DFT results

Within r2SCAN, In<sub>2</sub>TiSe<sub>5</sub> (indium titanium selenide) (C2/m) is found to have a bulk modulus of 38 GPa.

β-manganese monosulfide (F-43m) was studied in Meep, on r2SCAN+rVV10 with the gap of HSE06, where its wire-grid extinction ratio at 193 nm equals 18.1 dB and its wire-grid transmittance at 193 nm equals 38 %.

B<sub>9</sub>In<sub>4</sub>Se<sub>9</sub> (P-1) was studied in r2SCAN, where its net moment equals 0.00 μB per atom.

Within r2SCAN+rVV10, an intermetallic LaYIn<sub>2</sub>Bi<sub>4</sub>(11-2) slab (Pm) is found to have a surface energy of 0.68 J/m².

F<sub>5</sub>KNaNbO (Pna2<sub>1</sub>) was studied in r2SCAN, where its shear modulus equals 16 GPa and its Young's modulus equals 40 GPa.

Within r2SCAN, MgMo<sub>2</sub>N<sub>3</sub> (magnesium molybdenum nitride) (P6<sub>3</sub>/mmc) is found to have a volume of 9.8 Å³ per atom.

Within HSE06, C-type lutetium disilicate is found to have an energy of formation of -3.35 eV per atom.

NaCoGeO4 (P21/m) (temperature: 300) was studied in r2SCAN, where its lattice thermal conductivity in its best direction at 300 K by the Boltzmann equation in r2SCAN equals 20.17 W/(m K), its mean lattice thermal conductivity with one isotope of each element at 300 K by the Boltzmann equation in r2SCAN equals 14.60 W/(m K), its share of the heat-carrying phonons' scattering that is by four-phonon collisions at 300 K by the Boltzmann equation in r2SCAN equals 11.9 %, its free path beyond which half of the heat is carried at 300 K by the Boltzmann equation in r2SCAN equals 29.0 nm, its lattice thermal conductivity along a at 300 K by the Boltzmann equation in r2SCAN equals 19.75 W/(m K) and its lattice thermal conductivity along b at 300 K by the Boltzmann equation in r2SCAN equals 20.17 W/(m K).

Sr<sub>6</sub>Ni<sub>5</sub>O<sub>15</sub> (strontium nickel oxide) (R32) was studied in r2SCAN+U, quasi-harmonic to first order, where its mean linear thermal expansion at 300 K by r2SCAN+U equals 11.7 10⁻⁶/K, its mean linear thermal expansion from 300 to 1000 K by r2SCAN+U equals 13.1 10⁻⁶/K, its mean Grüneisen parameter at 300 K by r2SCAN+U equals 1.51, its thermal pressure coefficient at 300 K by r2SCAN+U equals 3.93 MPa/K, its thermal expansion along a at 300 K by r2SCAN+U equals 13.0 10⁻⁶/K and its thermal expansion along b at 300 K by r2SCAN+U equals 13.0 10⁻⁶/K.

Within r2SCAN+rVV10, a BrDyS(001) slab (Pmmn) (remark: 4f levels left out) is found to have an ionization potential of 7.13 eV.

AuBe<sub>10</sub>Cu<sub>4</sub>Ga<sub>5</sub>S<sub>20</sub> (I-4) was studied in r2SCAN, where its density equals 3.84 g/cm³, its energy above competing phases equals 34 meV/atom and its cohesive energy equals 4.17 eV/atom.

Within r2SCAN, Ba<sub>2</sub>VMoO<sub>6</sub> (barium vanadium molybdenum oxide) (Fm-3m) is found to have a net moment of 0.00 μB per atom.

Ca<sub>4</sub>GeSe<sub>5</sub> (I4) was studied in r2SCAN+rVV10, where its density equals 4.10 g/cm³, its energy above competing phases equals 36 meV/atom and its cohesive energy equals 4.52 eV/atom.

LiBe<sub>2</sub>AlS<sub>4</sub> (lithium beryllium aluminum sulfide) (Pmn2<sub>1</sub>) was studied in r2SCAN, where its net moment equals 0.00 μB per atom.

Within phonons at Γ and the response to a field (r2SCAN), Pd<sub>3</sub>SnO<sub>8</sub> (palladium tin oxide) (P2<sub>1</sub>/c) is found to have a static permittivity, as AMSET was given it of 19.2 and a polar phonon's effective energy of 54 meV.

Within r2SCAN+U, LiFe2Rh3O8 (P4332) (temperature: 300, grain: 50) is found to have a share of the heat-carrying phonons' scattering that is by four-phonon collisions at 300 K by the Boltzmann equation in r2SCAN+U of 3.7 %, a free path beyond which half of the heat is carried at 300 K by the Boltzmann equation in r2SCAN+U of 272.5 nm and a share of the lattice thermal conductivity in r2SCAN+U at 300 K that is left in grains of 50 nm of 23 %.